Relaxed structures from a DFT study of Sc on Mg's site next to Sc on Mg's site in MgO (Fm-3m)

They can include metastable forms and reference structures, such as a clean host or a free molecule. Learned potentials proposed many of the starting structures, and made any amorphous part.

A periodic cell (Mg78O80Sc2, net moment 2 μB), relaxed in DD-r2SCAN (33.3% exact exchange):
160
Lattice="4.1658 8.3316 -8.3316 8.3316 8.3316 4.1658 8.3316 -8.3316 4.1658" pbc="T T T"
O 8.345 4.163 -6.232
Mg 8.344 6.248 -6.236
Mg 4.139 6.275 -6.206
O 6.256 6.258 -6.179
Mg 6.247 8.346 -6.237
Mg 12.462 0.057 -4.165
O 8.322 2.09 -4.161
Mg 10.401 2.094 -4.163
O 12.489 2.098 -4.164
Mg 8.335 4.167 -4.156
O 10.415 4.169 -4.16
Mg 12.496 4.169 -4.164
O 12.498 6.248 -4.164
O 4.157 6.255 -4.151
O 8.337 6.25 -4.157
Mg 10.416 6.25 -4.162
O 6.25 8.338 -4.158
Mg 8.334 8.334 -4.165
O 10.415 8.333 -4.167
O 8.334 10.415 -4.168
Mg 10.423 10.424 -4.168
O 10.379 12.516 -4.167
O 12.335 14.742 -4.165
Mg 4.161 4.164 -4.144
O 6.251 4.161 -4.149
Mg 6.249 6.252 -4.145
Mg 6.245 -0.001 -2.077
O 8.324 0.001 -2.079
Mg 10.404 0.007 -2.081
O 12.493 0.015 -2.067
O 2.081 2.088 -2.084
Mg 4.163 2.08 -2.077
O 6.245 2.08 -2.078
Mg 8.328 2.081 -2.081
O 10.412 2.087 -2.081
Mg 12.496 2.09 -2.076
O 14.58 2.088 -2.079
O 4.162 4.165 -2.08
Mg 6.246 4.163 -2.08
O 8.332 4.166 -2.082
Mg 10.417 4.165 -2.084
O 12.5 4.167 -2.084
Mg 14.581 4.167 -2.084
O 6.247 6.249 -2.082
O 10.417 6.25 -2.085
Mg 12.5 6.248 -2.084
O 14.58 6.247 -2.085
Mg 8.333 6.252 -2.085
Mg 6.251 8.333 -2.083
O 8.334 8.335 -2.086
Mg 10.416 8.335 -2.088
O 12.498 8.327 -2.081
Mg 14.58 8.325 -2.077
O 16.659 8.329 -2.083
Mg 8.334 10.416 -2.088
O 10.417 10.419 -2.087
Mg 12.498 10.401 -2.073
O 14.582 10.4 -2.067
Mg 10.4 12.499 -2.074
O 12.488 12.489 -2.014
Mg 14.604 12.472 -2.04
O 10.406 -4.165 0.008
Mg 6.254 -2.084 0.004
O 8.326 -2.084 0.004
Mg 10.404 -2.082 0.008
O 2.064 0.036 0.002
Mg 4.156 -0.009 0.003
O 6.245 -0.001 0.004
Mg 8.328 -0.002 0
O 10.411 -0.002 0
Mg 12.496 0.007 0.008
Mg 2.081 2.091 0.002
O 4.164 2.082 0.002
Mg 6.245 2.08 0
O 8.329 2.076 -0.007
Mg 10.414 2.076 -0.007
O 12.5 2.085 0.001
Mg 14.583 2.085 0.002
Mg 4.163 4.164 -0.003
O 6.242 4.164 -0.008
Mg 8.33 4.163 -0.02
O 10.422 4.16 -0.014
Mg 12.506 4.165 -0.007
O 14.584 4.167 -0.003
Mg 16.656 4.167 -0.003
Mg 6.244 6.247 -0.009
O 12.504 6.248 -0.007
Mg 14.58 6.25 -0.001
O 8.328 6.253 -0.015
Mg 10.418 6.251 -0.02
O 16.648 6.257 -0.001
Mg 18.689 6.284 -0.001
Mg 8.334 8.337 -0.01
O 10.415 8.338 -0.009
Mg 12.495 8.329 0.002
O 14.575 8.33 0.006
Mg 16.649 8.344 0.002
O 18.707 8.37 0.001
Mg 10.415 10.417 -0.001
O 12.495 10.408 0.01
Mg 14.576 10.409 0.011
Mg 10.44 4.14 2.041
O 8.323 4.157 2.014
Mg 8.307 6.274 2.041
O 10.423 6.257 2.015
Mg 6.254 -4.167 2.091
O 8.33 -4.164 2.086
Mg 10.41 -4.165 2.085
O 6.252 -2.084 2.089
Mg 8.329 -2.084 2.085
O 10.41 -2.084 2.085
Mg 12.493 -2.082 2.085
O 4.164 -0.001 2.083
Mg 6.248 0 2.084
O 8.331 -0.005 2.08
Mg 10.415 -0.007 2.078
O 12.499 -0.004 2.082
Mg 4.165 2.083 2.083
O 6.249 2.084 2.084
Mg 8.332 2.069 2.073
O 10.418 2.068 2.068
Mg 12.506 2.076 2.082
O 14.587 2.082 2.08
Mg 6.235 4.166 2.072
O 12.513 4.162 2.069
Mg 14.587 4.164 2.078
O 16.66 4.167 2.084
Mg 12.511 6.247 2.075
O 14.582 6.248 2.083
O 6.234 6.252 2.067
Mg 16.655 6.251 2.088
O 18.729 6.252 2.098
O 8.329 8.346 2.068
Mg 10.413 8.345 2.074
O 12.493 8.328 2.088
O 10.413 -4.165 4.165
Mg 10.414 -2.086 4.165
O 12.495 -2.086 4.161
Mg 8.332 -0.008 4.165
O 10.422 -0.015 4.165
Mg 12.51 -0.011 4.165
O 14.588 -0.007 4.162
O 8.35 2.047 4.165
Mg 10.448 2.026 4.166
O 12.536 2.045 4.166
Mg 14.593 2.071 4.165
O 16.667 2.085 4.161
O 10.576 4.004 4.166
Mg 12.553 4.131 4.167
O 14.594 4.157 4.168
Mg 16.662 4.165 4.168
Sc 8.444 4.279 4.166
Sc 10.3 6.135 4.167
O 12.532 6.23 4.168
O 12.493 -4.165 6.243
Mg 12.491 -2.082 6.242
Mg 14.574 0.006 6.248
O 14.583 2.086 6.25
Mg 16.662 2.09 6.244
Mg 12.503 2.077 6.251

A periodic cell (Mg78O80Sc2, charge +2), relaxed in r2SCAN:
160
Lattice="4.2038 8.4076 -8.4076 8.4076 8.4076 4.2038 8.4076 -8.4076 4.2038" pbc="T T T"
Mg 4.2 6.317 -6.302
O 6.304 6.309 -6.307
Mg 8.408 6.317 -6.301
Mg 6.304 8.412 -6.304
O 8.406 8.408 -6.304
Mg 12.613 0.005 -4.2
O 8.397 2.096 -4.208
Mg 10.521 2.105 -4.195
Mg 4.196 4.213 -4.194
O 6.303 4.203 -4.204
Mg 8.411 4.214 -4.193
O 10.507 4.203 -4.205
O 4.202 6.306 -4.203
Mg 6.305 6.316 -4.196
O 8.404 6.305 -4.203
Mg 10.496 6.298 -4.206
O 12.618 6.31 -4.197
O 6.302 8.409 -4.201
Mg 8.4 8.407 -4.205
O 10.508 8.41 -4.201
O 8.404 10.509 -4.202
Mg 10.479 10.511 -4.206
O 10.507 12.61 -4.203
Mg 12.57 12.655 -4.206
Mg 6.303 0 -2.073
O 8.403 0 -2.1
Mg 10.516 -0.001 -2.097
O 12.609 0 -2.102
O 2.103 2.101 -2.103
Mg 4.197 2.105 -2.091
O 6.304 2.1 -2.098
Mg 8.408 2.105 -2.095
O 10.506 2.101 -2.105
Mg 12.613 2.098 -2.105
O 14.712 2.099 -2.1
O 4.203 4.204 -2.1
Mg 6.304 4.211 -2.092
O 8.404 4.203 -2.102
Mg 10.501 4.198 -2.105
O 12.612 4.203 -2.102
Mg 14.712 4.174 -2.102
O 16.811 4.203 -2.1
O 6.302 6.308 -2.097
Mg 8.403 6.305 -2.102
O 10.508 6.308 -2.103
Mg 12.569 6.263 -2.1
O 14.712 6.308 -2.101
Mg 6.317 8.405 -2.109
O 8.404 8.408 -2.101
Mg 10.479 8.406 -2.1
O 12.62 8.411 -2.105
Sc 14.712 8.369 -2.063
O 16.804 8.411 -2.104
Mg 8.404 10.51 -2.101
O 10.508 10.507 -2.105
Mg 12.55 10.543 -2.069
O 14.712 10.502 -2.109
Mg 16.874 10.543 -2.068
Mg 10.496 12.62 -2.098
O 12.618 12.607 -2.108
Mg 14.712 12.666 -2.065
Mg 6.311 -2.096 0.005
O 8.408 -2.101 0.002
Mg 10.509 -2.109 -0.008
O 2.101 0.003 0.001
Mg 4.2 0.005 0.005
O 6.306 0.001 0.005
Mg 8.405 -0.003 -0.005
O 10.509 0.003 -0.002
Mg 12.616 -0.003 -0.009
Mg 2.101 2.098 0.001
O 4.203 2.102 0.002
Mg 6.297 2.103 -0.003
O 8.409 2.102 0.001
Mg 10.509 2.102 -0.027
O 12.607 2.102 0
Mg 14.719 2.097 -0.006
Mg 4.205 4.193 -0.002
O 6.305 4.204 0.005
Mg 8.403 4.207 -0.007
O 10.509 4.203 -0.002
Mg 12.61 4.199 -0.004
O 14.71 4.201 0.001
Mg 16.814 4.197 0.004
Mg 6.317 6.298 -0.002
O 8.408 6.305 0.002
Mg 10.5 6.31 -0.004
O 12.616 6.311 -0.005
Mg 14.712 6.26 0.047
O 16.806 6.312 -0.005
Mg 18.916 6.31 0.005
Mg 8.409 8.407 0.001
O 10.509 8.409 -0.003
Mg 12.569 8.406 0.043
O 14.711 8.408 -0.001
Mg 16.854 8.405 0.044
O 18.915 8.408 -0.003
Mg 10.496 10.513 0.009
O 12.618 10.504 -0.004
O 10.511 12.609 -0.002
Mg 14.711 10.546 0.054
Mg 6.317 -4.196 2.107
O 8.409 -4.203 2.103
Mg 10.508 -4.214 2.097
O 6.306 -2.101 2.105
Mg 8.402 -2.112 2.094
O 10.509 -2.101 2.104
Mg 12.617 -2.111 2.094
Mg 6.292 -0.003 2.095
O 8.416 0.006 2.108
Mg 10.51 -0.037 2.05
O 12.602 0.006 2.108
Mg 4.199 2.097 2.1
O 6.305 2.101 2.107
Mg 8.366 2.104 2.06
O 10.509 2.102 2.105
Mg 12.652 2.104 2.061
O 14.711 2.101 2.107
Mg 6.304 4.2 2.099
O 8.414 4.198 2.109
O 12.604 4.199 2.108
Mg 14.72 4.2 2.108
O 16.812 4.205 2.102
Mg 10.508 4.25 2.057
O 6.306 6.307 2.104
Mg 8.406 6.313 2.1
O 10.51 6.309 2.103
Mg 12.61 6.311 2.108
O 14.711 6.306 2.106
Mg 16.817 6.302 2.111
O 18.915 6.306 2.099
O 8.409 8.408 2.102
Mg 10.501 8.413 2.11
O 12.613 8.408 2.104
O 8.407 -6.306 4.204
Mg 8.404 -4.215 4.201
O 10.509 -4.207 4.207
Mg 10.509 -2.156 4.169
O 12.602 -2.098 4.212
Mg 8.347 -0.033 4.172
O 10.508 0.008 4.213
Mg 12.67 -0.033 4.173
O 14.712 0.002 4.209
O 8.417 2.098 4.208
Sc 10.508 2.141 4.167
O 12.6 2.099 4.209
Mg 14.741 2.104 4.204
O 16.816 2.102 4.205
O 10.509 4.202 4.205
Mg 12.651 4.247 4.204
O 14.713 4.201 4.207
Mg 16.817 4.204 4.206
O 8.409 6.307 4.204
Mg 10.508 6.336 4.206
O 12.609 6.307 4.206
Mg 12.651 -2.145 6.31
Mg 14.741 -0.001 6.31
O 14.712 2.1 6.305
Mg 16.82 2.103 6.309
O 12.602 4.2 6.301

A periodic cell (Mg78O80Sc2, charge +1, net moment 1 μB), relaxed in r2SCAN:
160
Lattice="4.2038 8.4076 -8.4076 8.4076 8.4076 4.2038 8.4076 -8.4076 4.2038" pbc="T T T"
O 8.413 4.204 -6.3
O 6.293 6.294 -6.296
Mg 8.439 6.305 -6.285
Mg 6.305 8.44 -6.286
Mg 8.405 10.512 -6.306
Mg 4.161 6.347 -6.25
Mg 12.581 0.048 -4.203
O 8.401 2.107 -4.202
Mg 10.501 2.111 -4.202
O 12.607 2.111 -4.203
O 2.103 4.205 -4.206
Mg 4.201 4.203 -4.183
O 6.304 4.203 -4.198
Mg 8.416 4.202 -4.192
O 10.509 4.206 -4.201
Mg 12.611 4.207 -4.203
O 4.201 6.307 -4.199
Mg 6.305 6.307 -4.183
O 8.404 6.305 -4.205
Mg 10.513 6.304 -4.199
O 12.611 6.304 -4.203
O 6.304 8.405 -4.205
Mg 8.406 8.407 -4.201
O 10.507 8.405 -4.205
O 8.406 10.508 -4.206
Mg 10.495 10.495 -4.204
O 10.48 12.617 -4.204
O 12.522 14.802 -4.203
Mg 6.307 0.002 -2.099
O 8.403 0.002 -2.099
Mg 10.496 0.011 -2.1
O 12.61 0.008 -2.097
O 2.102 2.107 -2.103
Mg 4.204 2.105 -2.099
O 6.303 2.102 -2.098
Mg 8.405 2.102 -2.101
O 10.507 2.105 -2.1
Mg 12.608 2.111 -2.099
O 14.712 2.107 -2.1
O 4.204 4.204 -2.1
Mg 6.305 4.202 -2.098
O 8.407 4.205 -2.101
Mg 10.512 4.203 -2.105
O 12.611 4.205 -2.101
Mg 14.712 4.207 -2.104
O 6.305 6.305 -2.102
Mg 8.407 6.307 -2.105
O 10.509 6.305 -2.103
Mg 12.613 6.303 -2.103
O 14.711 6.305 -2.101
Mg 6.307 8.407 -2.102
O 8.409 8.408 -2.104
Mg 10.508 8.405 -2.104
O 12.61 8.402 -2.1
Mg 14.715 8.398 -2.098
O 16.813 8.406 -2.101
Mg 8.405 10.508 -2.104
O 10.515 10.515 -2.105
Mg 12.611 10.477 -2.083
O 14.711 10.502 -2.096
Mg 10.477 12.612 -2.083
O 12.622 12.623 -2.092
Mg 14.753 12.57 -2.045
Mg 6.321 -2.102 0.003
O 8.406 -2.103 0.001
Mg 10.497 -2.1 0.011
O 2.096 0.029 0.001
Mg 4.217 0.015 0.001
O 6.306 0.002 0.003
Mg 8.406 -0.003 -0.002
O 10.508 -0.001 -0.001
Mg 12.609 0.009 0.01
Mg 2.101 2.12 0.001
O 4.205 2.105 0.002
Mg 6.306 2.103 -0.002
O 8.408 2.104 0.002
Mg 10.511 2.093 -0.009
O 12.612 2.103 0.002
Mg 14.714 2.105 0.003
Mg 4.199 4.205 -0.003
O 6.308 4.205 0.002
Mg 8.407 4.202 -0.02
O 10.511 4.203 -0.004
Mg 12.622 4.202 -0.01
O 14.713 4.205 0
Mg 16.799 4.204 -0.001
Mg 6.297 6.307 -0.011
O 8.408 6.307 -0.005
Mg 10.511 6.307 -0.02
O 12.609 6.304 0.003
Mg 14.715 6.307 -0.003
O 16.806 6.31 0
Mg 18.869 6.336 0
Mg 8.407 8.417 -0.012
O 10.509 8.407 0
Mg 12.612 8.404 0.002
O 14.708 8.407 0.004
Mg 16.805 8.416 0.002
O 18.897 8.427 0.001
Mg 10.508 10.513 -0.001
O 12.61 10.51 0.001
Mg 14.713 10.5 0.013
Mg 10.551 4.162 2.047
Mg 8.367 6.347 2.046
Mg 6.313 -4.206 2.108
O 8.408 -4.203 2.102
Mg 10.507 -4.201 2.104
O 6.309 -2.103 2.105
Mg 8.408 -2.105 2.105
O 10.508 -2.103 2.102
Mg 12.608 -2.101 2.106
O 4.198 -0.005 2.1
Mg 6.307 -0.002 2.103
O 8.408 -0.005 2.101
Mg 10.511 -0.009 2.1
O 12.613 -0.003 2.101
O 6.31 2.107 2.105
Mg 8.407 2.07 2.083
O 10.51 2.094 2.098
Mg 12.623 2.091 2.101
O 14.716 2.1 2.1
Mg 6.273 4.204 2.082
O 8.419 4.215 2.093
O 12.618 4.203 2.099
Mg 14.72 4.2 2.1
O 16.812 4.204 2.102
O 6.299 6.306 2.097
O 10.498 6.295 2.093
Mg 12.643 6.305 2.084
O 14.715 6.306 2.103
Mg 16.807 6.309 2.105
O 18.909 6.306 2.106
O 8.408 8.415 2.097
Mg 10.509 8.44 2.084
O 12.604 8.402 2.106
O 10.509 -4.202 4.204
Mg 10.509 -2.105 4.204
O 12.611 -2.104 4.203
Mg 8.407 -0.018 4.204
O 10.512 -0.009 4.204
Mg 12.619 -0.009 4.203
O 14.719 -0.005 4.203
O 8.412 2.073 4.204
Mg 10.539 2.054 4.204
O 12.63 2.082 4.204
Mg 14.722 2.093 4.203
O 16.819 2.103 4.201
O 10.597 4.115 4.204
Sc 8.444 4.241 4.204
Mg 12.658 4.174 4.205
O 14.721 4.199 4.205
Mg 16.812 4.203 4.208
Sc 10.472 6.269 4.205
O 12.639 6.301 4.205
O 12.607 -4.203 6.304
Mg 12.602 -2.099 6.301
Mg 14.703 0.01 6.303
Mg 12.62 2.092 6.309
O 14.715 2.104 6.306
Mg 16.813 2.111 6.303

A periodic cell (Mg78O80Sc2, net moment 2 μB), relaxed in r2SCAN:
160
Lattice="4.2038 8.4076 -8.4076 8.4076 8.4076 4.2038 8.4076 -8.4076 4.2038" pbc="T T T"
O 8.42 4.201 -6.29
Mg 4.179 6.33 -6.266
Mg 8.42 6.305 -6.294
Mg 6.305 8.422 -6.295
O 6.313 6.314 -6.237
Mg 12.578 0.054 -4.203
O 8.399 2.109 -4.199
Mg 10.497 2.113 -4.202
O 12.603 2.117 -4.202
Mg 4.199 4.202 -4.182
O 6.308 4.199 -4.188
Mg 8.411 4.205 -4.194
O 10.51 4.207 -4.198
Mg 12.61 4.206 -4.202
O 4.195 6.311 -4.19
Mg 6.306 6.309 -4.183
O 8.413 6.307 -4.195
Mg 10.511 6.307 -4.2
O 12.612 6.305 -4.202
O 6.307 8.414 -4.197
Mg 8.409 8.41 -4.203
O 10.509 8.408 -4.205
O 8.409 10.51 -4.206
Mg 10.518 10.519 -4.205
O 10.47 12.63 -4.205
O 12.454 14.87 -4.203
Mg 6.302 -0.001 -2.096
O 8.4 0.001 -2.098
Mg 10.5 0.007 -2.1
O 12.607 0.014 -2.087
O 2.1 2.107 -2.103
Mg 4.201 2.099 -2.096
O 6.302 2.099 -2.098
Mg 8.404 2.1 -2.1
O 10.507 2.105 -2.1
Mg 12.61 2.108 -2.096
O 14.713 2.107 -2.098
O 4.2 4.203 -2.099
Mg 6.303 4.201 -2.099
O 8.408 4.204 -2.101
Mg 10.512 4.203 -2.103
O 12.614 4.205 -2.103
Mg 14.714 4.205 -2.103
O 6.304 6.306 -2.101
Mg 8.409 6.309 -2.104
O 10.512 6.306 -2.104
Mg 12.614 6.305 -2.103
O 14.713 6.305 -2.104
Mg 6.308 8.409 -2.102
O 8.41 8.41 -2.105
Mg 10.511 8.411 -2.107
O 12.612 8.403 -2.1
Mg 14.713 8.401 -2.097
O 16.812 8.405 -2.102
Mg 8.41 10.511 -2.107
O 10.512 10.514 -2.106
Mg 12.611 10.496 -2.093
O 14.714 10.496 -2.087
Mg 10.495 12.613 -2.094
Mg 14.735 12.588 -2.061
O 12.602 12.604 -2.034
O 10.502 -4.203 0.007
Mg 6.312 -2.103 0.004
O 8.403 -2.103 0.004
Mg 10.5 -2.101 0.007
O 2.083 0.039 0.002
Mg 4.194 -0.009 0.003
O 6.303 0 0.004
Mg 8.404 -0.001 0
O 10.506 -0.002 0
Mg 12.61 0.007 0.007
Mg 2.1 2.111 0.002
O 4.203 2.102 0.002
Mg 6.303 2.099 0
O 8.405 2.096 -0.006
Mg 10.509 2.095 -0.006
O 12.614 2.104 0.001
Mg 14.716 2.103 0.001
Mg 4.201 4.203 -0.003
O 6.299 4.203 -0.008
Mg 8.406 4.201 -0.02
O 10.517 4.198 -0.013
Mg 12.62 4.203 -0.006
O 14.717 4.205 -0.003
Mg 16.807 4.205 -0.003
Mg 6.301 6.305 -0.009
O 8.404 6.31 -0.015
Mg 10.513 6.308 -0.02
O 12.618 6.305 -0.006
Mg 14.713 6.307 -0.001
O 16.8 6.314 -0.001
Mg 18.862 6.338 0
Mg 8.41 8.413 -0.009
O 10.51 8.414 -0.008
Mg 12.61 8.405 0.002
O 14.709 8.406 0.005
Mg 16.802 8.419 0.002
O 18.88 8.444 0.001
Mg 10.51 10.512 -0.001
O 12.609 10.503 0.009
Mg 14.709 10.504 0.01
O 8.399 4.196 2.034
O 10.517 6.314 2.035
Mg 6.311 -4.205 2.109
O 8.406 -4.203 2.105
Mg 10.505 -4.203 2.104
O 6.309 -2.103 2.108
Mg 8.406 -2.103 2.104
O 10.506 -2.103 2.104
Mg 12.607 -2.101 2.104
O 4.202 -0.001 2.101
Mg 6.305 0 2.103
O 8.407 -0.005 2.099
Mg 10.51 -0.006 2.097
O 12.613 -0.003 2.101
Mg 4.203 2.102 2.102
O 6.307 2.103 2.104
Mg 8.407 2.088 2.092
O 10.512 2.088 2.088
Mg 12.62 2.095 2.101
O 14.72 2.101 2.099
Mg 6.292 4.204 2.091
Mg 10.533 4.18 2.063
O 12.626 4.201 2.089
Mg 14.72 4.202 2.098
O 16.811 4.205 2.103
O 6.292 6.308 2.087
Mg 8.384 6.329 2.062
Mg 12.624 6.304 2.095
O 14.716 6.305 2.102
Mg 16.808 6.308 2.107
O 18.901 6.309 2.116
O 8.405 8.421 2.088
Mg 10.508 8.421 2.094
O 12.607 8.404 2.107
O 10.508 -4.203 4.203
Mg 10.51 -2.104 4.203
O 12.61 -2.105 4.199
Mg 8.408 -0.009 4.203
O 10.517 -0.015 4.203
Mg 12.623 -0.011 4.203
O 14.721 -0.007 4.2
Mg 10.541 2.048 4.204
O 8.425 2.063 4.203
O 12.648 2.066 4.204
Mg 14.725 2.09 4.203
O 16.819 2.103 4.199
O 10.665 4.047 4.204
Mg 12.665 4.171 4.205
O 14.727 4.195 4.206
Mg 16.814 4.202 4.206
Sc 8.511 4.308 4.204
Sc 10.404 6.201 4.205
O 12.65 6.288 4.206
O 12.607 -4.203 6.3
Mg 12.605 -2.101 6.299
Mg 14.707 0.006 6.305
Mg 12.616 2.096 6.308
O 14.716 2.105 6.307
Mg 16.814 2.108 6.302
